{"formula": "Mo", "sg": "Im-3m", "case": "free-standing 0.73 nm thick (111) film, 8 atomic layers, with 5.8 N atoms/nm² adsorbed in an ordered layer on the top face, 300 K, current along [10-1]", "xc": "PBEsol on rescaled r2SCAN geometries", "remark": "not checked against measurements", "ballistic conductance per width (Fermi level shifted by -0.2 eV) [G₀/nm]": 5.25, "ballistic conductance per width (Fermi level shifted by -0.1 eV) [G₀/nm]": 5.36, "ballistic conductance per width (Fermi level shifted by +0.1 eV) [G₀/nm]": 3.56, "ballistic conductance per width (Fermi level shifted by +0.2 eV) [G₀/nm]": 5.58}
{"formula": "otherwise H-covered Si(001)-2×1, with its top three layers of Ge", "case": "reaction Cl* + H* → HCl(g) (recombinative desorption; both atoms leave one Ge atom) with both atoms from the first of two neighbouring top atoms that aren't dimerised (GeH-Cl and GeH-H), 2.36 nm² surface cell", "xc": "r2SCAN+rVV10", "H-Cl distance at the transition state (a bond that the reaction forms) [Å]": 1.59, "Ge-H distance at the transition state (a bond that the reaction breaks) [Å]": 1.69, "Ge-Cl distance at the transition state (a bond that the reaction breaks) [Å]": 2.68, "lower bound on the transition state's imaginary frequency [cm-1]": 704}
{"formula": "amorphous indium gallium zinc oxide with an atomic ratio of In:Ga:Zn = 2:1:3", "case": "Ga atom (bonded to 4 O; 2.83 Å from the defect) at interstitial H (charge -1; as H on metal; nearest metals In at 1.7 Å, Ga at 2.6 Å, Zn at 2.7 Å, Ga at 2.8 Å and Zn at 3.1 Å)", "xc": "HSE06 on r2SCAN geometries", "remark": "such values missed their lab check; a learned potential made the glass; usually not the lowest form at this charge; includes a lasting rearrangement of the glass", "quadrupole coupling C_Q of ⁷¹Ga [MHz]": 16.9}
{"formula": "amorphous In2O3", "case": "In atom (neighbours O at 2.09, 2.23, 2.24, 2.34 and 2.58 Å; H at 1.83 Å; nearest metal In at 3.19 Å; 1.83 Å from the defect) at an O vacancy holding one H (charge -1; as H on metal; the missing O was bonded to 3 In; nearest metals In at 1.4 Å, In at 1.9 Å, In at 2.3 Å, In at 3.1 Å and In at 3.8 Å)", "xc": "r2SCAN ΔSCF", "remark": "not checked against measurements; a learned potential made the glass; metals trap two of the electrons, and in HSE06 such forms are almost never as stable as charge +1; without the cell's charged background, about 0.2 eV higher per unit of positive charge", "core-level In 3d binding-energy shift (relative to its element's mean in the defect-free film) [eV]": 0.16}
{"formula": "K adatom on freestanding 1T-PtSe2 (monolayer) with an isolated Pt vacancy", "case": "adsorbed from above, 47-atom sheet supercell", "xc": "HSE06+rVV10 on r2SCAN+rVV10 geometries", "highest filled level relative to the vacuum (on the atom's side) [eV]": -4.34, "lowest empty level relative to the vacuum (on the atom's side) [eV]": -3.74}
{"formula": "the gas-phase protolysis NiCp2 + HI → NiCpI + CpH", "xc": "PW6B95-D3(BJ)//ωB97X-D3(BJ)", "remark": "the same calculation in ωB97M-V missed its lab check on transition metals' reaction enthalpies", "reaction enthalpy at 298 K [kJ/mol]": -9.8}
{"formula": "gas-phase reaction GaCl2(OPh) → GaCl2 + OPh", "xc": "ωB97M-V//PBE0-D3(BJ)", "remark": "not checked against measurements", "bond dissociation enthalpy at 298 K [kJ/mol]": 282.4, "Gibbs energy of reaction at 298 K and 1 bar [kJ/mol]": 230, "Gibbs energy of reaction at 500 K and 1 bar [kJ/mol]": 192, "Gibbs energy of reaction at 700 K and 1 bar [kJ/mol]": 154}
{"formula": "amorphous indium gallium zinc oxide with an atomic ratio of In:Ga:Zn = 2:1:1", "case": "O atom (bonded to 1 In, 2 Ga and 1 Zn; 2.48 Å from the defect) at interstitial H (charge -1; as H on metal; nearest metals Ga at 1.7 Å, Ga at 1.7 Å, Ga at 2.8 Å, Ga at 3.1 Å and Zn at 3.3 Å)", "xc": "LAK on r2SCAN geometries", "remark": "such values missed their lab check; a learned potential made the glass; usually not the lowest form at this charge", "quadrupole coupling C_Q of ¹⁷O [MHz]": 4.14}
{"formula": "polar o-ZrO2 with 3.12% of the cations replaced by Ca and 1.56% of the O sites left vacant as compensation", "case": "Zr31CaO63 SQS (one configuration), (111) film strained biaxially by +2%, collective polarization reversal with role reversal of polar and spacer layers", "xc": "LDA", "remark": "the same calculation in r2SCAN+rVV10 missed its lab check; real films switch at far lower fields", "intrinsic coercive field from the path's steepest slope (forward) [MV/cm]": 7.6, "intrinsic coercive field from the path's steepest slope (backward) [MV/cm]": 5.2}
{"formula": "a free-standing (100) film of 6 cation layers cut from cubic (Fm-3m) ZrO2", "case": "bare, held to its symmetry", "xc": "r2SCAN+rVV10", "remark": "not checked against measurements; keeps its phase only while its symmetry is held", "effective coordination number in cation layer 1 (counted from the surface, mean of both faces)": 5.3, "effective coordination number in cation layer 2 (counted from the surface, mean of both faces)": 7.7, "effective coordination number in cation layer 3 (counted from the surface, mean of both faces)": 7.9}
{"formula": "amorphous Ga-Zn-O with Ga:Zn = 5:1", "case": "O atom (neighbours Ga at 1.82 Å (which has 4 O), Ga at 1.87 Å (4 O), Zn at 1.93 Å (4 O); 3.18 Å from the defect) at an O vacancy holding two H (charge 0; as two H on metals; the missing O was bonded to 3 Ga; nearest metals Ga at 1.6 Å, Ga at 2.0 Å, Ga at 2.1 Å, Ga at 3.5 Å and Ga at 3.5 Å)", "xc": "r2SCAN", "remark": "not checked against measurements; a learned potential made the glass; with the core hole its sign may differ", "initial-state O 1s binding-energy shift (relative to its element's mean in the defect-free film) [eV]": 0.57, "initial-state O 1s binding-energy shift (relative to the same atom without the defect) [eV]": 0.39}
{"formula": "Rh(111) with its terrace covered by 9.1 F per nm²", "case": "etch step *RhF2 + *F → RhF3(g) (the Rh is an adatom, and takes F from the terrace), 0.99 nm² surface cell", "xc": "RPBE//r2SCAN+rVV10", "remark": "not checked against measurements; a higher saddle may lie on the way; its electronic state is in doubt; r2SCAN+rVV10's magnetism here may be an artefact; the open-shell product is less sure", "overall barrier (largest rise from any state to a later one, desorption included) [eV]": 0.49}
{"formula": "electron-attachment-induced cleavage of vapor-phase ZnHI into neutral ZnI and the atomic hydrogen anion", "xc": "ωB97M-V//ωB97X-D3(BJ)", "remark": "not checked against measurements", "thermochemical threshold energy at 0 K [eV]": 2.52}
{"formula": "complexation equilibrium [Zn(H2O)6]²⁺ + CHO2⁻ ⇌ [Zn(CHO2)(H2O)5]⁺ + H2O in water", "case": "ligand, in any protonation state: formate", "xc": "r2SCAN-D4/SMD//B3LYP-D4 with 12 explicit outer waters", "remark": "the same calculation in ωB97M-V/SMD missed its lab check; the method's mean absolute error on like measurements is 1.9 log units", "log10 of the binding constant at 25 °C": 2.9}
{"formula": "low quartz (silicon dioxide)", "case": "P on the O site, charge +1, spin 1, about C1 symmetry, nucleus: O with 2 Si at 1.59 to 1.64 Å, 3.09 Å from the atom with the most spin", "xc": "DD-PBE0 on HSE06 geometries", "remark": "the ground state is unsure", "isotropic ¹⁷O hyperfine coupling a [MHz]": -10.1, "axial ¹⁷O hyperfine coupling b (A∥ = a + 2b) [MHz]": -3.30, "quadrupole coupling eQVzz/h of ¹⁷O [MHz]": -5.35, "net spin on the atom (in its Voronoi cell) [electrons]": 0.042}
{"formula": "amorphous InGaZnO4 of low density (5.24 g/cm³)", "case": "Ga atom (neighbours O at 1.84, 1.87 and 1.96 Å; nearest metal Ga at 3.03 Å; 1.75 Å from the defect) with the most spin in its sphere at an O vacancy (charge +1; the missing O was bonded to 2 Ga and 1 Zn; nearest metals Ga at 1.8 Å, Zn at 2.1 Å, Ga at 2.7 Å, Zn at 3.1 Å and Zn at 3.6 Å)", "xc": "r2SCAN", "remark": "a learned potential made the glass; this form is never the stable one in HSE06", "net s spin on the atom (in its PAW sphere) [electrons]": 0.140, "net p spin on the atom (in its PAW sphere) [electrons]": 0.121, "net d spin on the atom (in its PAW sphere) [electrons]": 0.002}
{"formula": "rutile-type TiO2 with 1 Ge substituted for Ti per 8 formula units", "case": "(110)-oriented film under 0% epitaxial strain, C2/m symmetry, axes of the ideal rutile cell, a ≤ b", "xc": "LDA", "remark": "the same calculation in r2SCAN+rVV10 missed its lab check; for one orientation of the dopants; r2SCAN+rVV10 missed a lab check of how strain shifts anatase's soft mode; undoped rutile TiO2 comes out much too soft", "soft-mode frequency along a [cm-1]": 83, "soft-mode frequency along b [cm-1]": 83, "soft-mode frequency along c [cm-1]": 111, "soft-mode share of the ionic permittivity along a": 0.18, "soft-mode share of the ionic permittivity along b": 0.18, "soft-mode share of the ionic permittivity along c": 0.39}
{"formula": "clean Si(001)-2×1 with +1.5% in-plane biaxial strain", "case": "reaction C (adatom) + Si (top layer) → C (top layer) + Si (adatom) (an adatom's exchange into the top layer), 2.44 nm² surface cell", "xc": "transition-state theory on RPBE//r2SCAN+rVV10", "remark": "not checked against measurements; a bare dimer is flat rather than buckled in some state; on this stretched face a flat dimer may be lower", "log10 of the rate constant of crossing the barrier in s⁻¹ (from the start of the path, 400 °C)": 7.5, "log10 of the rate constant of crossing the barrier in s⁻¹ (from the start of the path, 600 °C)": 8.8, "log10 of the rate constant of crossing the barrier in s⁻¹ (from the start of the path, 800 °C)": 9.6, "log10 of the rate constant of crossing the barrier in s⁻¹ (from the start of the path, 1000 °C)": 10.1}
{"formula": "hydrogen interstitial defect in amorphous In-Ga-Zn oxide of metal composition In:Ga:Zn = 2:3:1", "case": "averaged over sites", "xc": "HSE06 (relaxed in HSE06)", "remark": "a learned potential made the glass; not checked against measurements", "lowest single-hop barrier (charge +1, the proton moves to another O) [eV]": 0.65}
{"formula": "Sn(NMe2)4 adsorbed on fluorinated monoclinic HfO2(-111), with 18.3 F per nm²", "case": "coverage 0.76 per nm², intact", "xc": "r2SCAN+rVV10", "remark": "the surface is metastable, as it has a lower form; a bond of the surface opens", "net Bader charge on the adsorbate [e]": 0.35, "vacuum level shift on adsorption [eV]": -2.65}
{"formula": "gaseous Ti(SH)", "case": "name: (sulfanyl)titanium", "xc": "ωB97M-V//ωB97X-D3(BJ)", "remark": "not a one-electron transition, so may not be a spectrum's first strong band", "change in the cation's energy on relaxing from the neutral's geometry [eV]": -0.04}
{"formula": "clean Ge(001)-2×1 with −3.0% in-plane biaxial strain", "case": "reaction SiH4(g) → SiH3* + H* (dissociative adsorption) at the two atoms of one dimer (bare Ge and bare Ge), 2.41 nm² surface cell", "xc": "rev-vdW-DF2//r2SCAN+rVV10", "remark": "not checked against measurements", "adsorption energy before reaction (negative if bound) [eV]": -0.26, "reaction energy (from the separated reactants to the product) [eV]": -1.13}
{"formula": "monoclinic Hf0.5Zr0.5O2, space group P21/c, doped with antimony (18.8% of cation sites) and containing 4.69% compensating oxygen vacancies", "case": "unstressed, disorder represented by a single Hf13Zr13Sb6O61 quasirandom cell", "xc": "HSE06", "remark": "not checked against measurements", "mean optical permittivity": 4.62}
{"formula": "gaseous AlPhCl⁺", "case": "singlet, cation of: chloro(phenyl)aluminium", "xc": "ωB97X-D3(BJ)", "Al-C distance (center to ligand) [Å]": 1.877, "Al-Cl distance [Å]": 2.011, "C-Al-Cl angle [degrees]": 180}